Calculated properties

formula & space group & case & functional & result & experiment \\
\hline
VMoN$_{2}$ (vanadium molybdenum nitride) & P$\bar{6}$m2 & -0.5% isotropic strain within the (0001) plane & PET-OMAD-S (machine-learned potential) & volume per atom 9 Å3/atom & - \\
YNi$_{2}$B$_{2}$C & I4/mmm & -1% uniaxial deformation along [001] & MACE-MPA-0 (machine-learned potential) & energy difference ΔE with respect to the unstrained lattice 0.708 meV atom⁻¹; uniaxial stress (tension positive) -2.093 GPa & - \\
tetragonal perovskite PbTiO$_{3}$ & - & at p = 2.5 GPa & DFT-PBEsol & lowest zone-centre optic mode frequency (negative when imaginary) 74.31 1/cm; mean electronic dielectric constant ε$_{∞}$ 7.594; direction-averaged n(0) 2.756 & PbTiO3 (P4mm) at ambient pressure: electronic permittivity 7 (300 K), refractive index 2.668 (ceramic, at 633 nm) \\
CrTi$_{3}$ZrN$_{5}$ (chromium titanium zirconium nitride) & I4mm & -2.4% (001) biaxial strain, out-of-plane dimension fixed & hybrid DFT (HSE06) & highest spin magnetic moment among all atomic sites 2.134 μ_B & - \\
Zn$_{4}$Sn$_{2}$SiGeN$_{8}$ & P1 & -3% (001) biaxial strain, out-of-plane dimension fixed & PW91 & hole conductivity effective mass (directional harmonic mean) 0.509 m0 & - \\
AgCuAl intermetallic & I4mm & at p = 16 GPa & DFT (r2SCAN) & density of electronic states g(E) within roughly 0.2 eV on either side of the Fermi level 0.195 states/eV per atom; average band velocity magnitude at E$_{F}$ 11.67 10⁵ m/s & - \\
V2Se5 & Pmmn & - & DFT-PBE & density of electronic states g(E) within roughly 0.4 eV on either side of the Fermi level 0.686 states/eV per atom; spin polarisation in the vicinity of the Fermi level 8.85 %; highest spin magnetic moment among all atomic sites 0.681 μ_B & - \\
CuC$_{5}$N$_{3}$H$_{4}$S & P2$_{1}$ & - & PBE+D3(BJ) & electron band mass 6.09 m0 & - \\
PbHgTe2 & R3m & +3.6% biaxial strain in the (0001) plane & DFT (LDA) & electron band mass 0.39 m0 & - \\
Mg$_{2}$SnGeO$_{6}$ & R3 & - & MACE-MPA-0 (machine-learned potential) & G$_{H}$ 96.73 GPa; aggregate Young's modulus Y (VRH) 244.8 GPa; C11 313.7 GPa; C12 116.5 GPa; C13 104.9 GPa; C33 286.5 GPa & - \\
Sn2GeSiO8 & Cmmm & - & rigid-ion Morse (force field) & G$_{H}$ 130.4 GPa; aggregate Young's modulus Y (VRH) 333.9 GPa; Poisson's ratio from the Hill-averaged bulk and shear moduli 0.281; longitudinal acoustic velocity (polycrystalline average) 8.284 km/s; polycrystalline transverse sound velocity 4.575 km/s; elastic Debye temperature θ$_{D}$ 696.4 K & - \\
Ag$_{6}$NBr$_{3}$ & Fm$\bar{3}$m & - & DFT-PBEsol & formation energy 0.2 eV per atom & - \\